SevenNet-0 (machine-learned potential) run on orthorhombic Ta₃VC₄ (space group Cmmm) finished: V/N = 10.8 Å3/atom
PBE+D3(BJ) run on trigonal VNb₃S₄Se₄ (space group P3m1) finished: V/N = 19.4 Å3/atom
DFT-PBEsol run on monoclinic VNbSe₄ (space group P2₁/c) finished: DOS within ~0.4 eV of E_F = 0.620 states/eV per atom, spin polarization ratio near the Fermi energy = 22.69 %, maximum local spin moment = 1.197 μ_B
PET-OMAD-S (machine-learned potential) run on IrPdGe (space group P4/nmm) finished: V/N = 15.4 Å3/atom
DFT-PBEsol run on orthorhombic Co₂NiSi₆ (space group Fmmm) finished: DOS within ~0.4 eV of E_F = 0.274 states/eV per atom
DFT (LDA) run on cubic YAg₄In (space group F-43m), -1.5% biaxial strain in the (001) plane finished: V/N = 18.5 Å3/atom
PBE+D3(BJ) run on W2S3Te (space group Imm2), +1% uniaxial strain along [100], other dimensions held finished: m_e* = 0.43 m0
DFT-PBEsol run on HfTiS6, sheet, +1% biaxial strain in its plane finished: direction-averaged hole mass m_h (harmonic mean) = 0.496 m0, E_strained − E_unstrained = 1.415 meV per atom, avg. in-plane σ_2D (tension > 0) = 1.301 N/m